Calculated properties

## gaseous SnF⁺, singlet, cation of: tin monofluoride
ωB97X-D3(BJ) results
zero-point energy: 0.043 eV
harmonic wavenumber: 700 cm-1